ilmenite SnMgO3, point defect Mn_Sn / r²SCAN, against HSE06's band edges / donor ionisation energy (E_C − E_D): 3.59 eV / acceptor energy level E_A measured from the top of the valence band: 3.77 eV / depth ΔE of the deepest defect level from the closer of E_c and E_v: 0.92 eV
HgBiCsSe3 (Cmcm), point defect As_i / r²SCAN+rVV10, against HSE06's band edges / donor ionisation energy (E_C − E_D): 0.71 eV / acceptor energy level E_A measured from the top of the valence band: 1.00 eV / depth ΔE of the deepest defect level from the closer of E_c and E_v: 0.71 eV
In7Te10 (R32), point defect Li_i / r²SCAN+rVV10, against HSE06's band edges / donor ionisation energy (E_C − E_D): 0.39 eV / acceptor energy level E_A measured from the top of the valence band: 1.33 eV / depth ΔE of the deepest defect level from the closer of E_c and E_v: 0.39 eV
HgAg2GeTe2Se2 (C2), point defect Li_i / a hydrogen-like model (on r²SCAN+rVV10's band mass) (remark: a hydrogen-like estimate) / donor ionisation energy (E_C − E_D): 0.01 eV / depth ΔE of the deepest defect level from the closer of E_c and E_v: 0.01 eV
chalcopyrite SnCdSb2, point defect Al_i / a hydrogen-like model (on r²SCAN+rVV10's band mass) (remark: a hydrogen-like estimate) / donor ionisation energy (E_C − E_D): 0.00 eV / depth ΔE of the deepest defect level from the closer of E_c and E_v: 0.00 eV
ordered ZnGe0.5Si0.5P2 (I-4), point defect Mn_Si / r²SCAN, against HSE06's band edges / donor ionisation energy (E_C − E_D): 1.53 eV / acceptor energy level E_A measured from the top of the valence band: 0.89 eV / depth ΔE of the deepest defect level from the closer of E_c and E_v: 0.89 eV
In2MgN2 (R-3m), point defect Ni_i / r²SCAN, against HSE06's band edges / donor ionisation energy (E_C − E_D): 0.52 eV / depth ΔE of the deepest defect level from the closer of E_c and E_v: 0.52 eV
wurtzite AlN (P63mc), C on N's site / r²SCAN, against HSE06's band edges / donor ionisation energy (E_C − E_D): 4.71 eV / depth ΔE of the deepest defect level from the closer of E_c and E_v: 1.90 eV / dopant acceptor level above the VBM: 1.90 eV